r²SCAN run on Zn4SeS3 (P-43m, #215), Ge replacing Se, ordered phase of the alloy (remark: a lower state may be missing; the spin is unsure) finished: unpaired-electron count n_unp at a net charge of +4 = 0.0
r²SCAN run on GaAl3P4 (P-43m, #215), Cd replacing Ga, ordered phase of the alloy (remark: the spin is unsure) finished: unpaired-electron count n_unp at a net charge of +1 = 2, unpaired-electron count n_unp at a net charge of 0 = 1, unpaired-electron count n_unp at a net charge of -1 = 0.0, m_loc(Cd), q = +1, PAW-sphere projection = 0.08 μB, m_loc(Cd), q = 0, PAW-sphere projection = 0.04 μB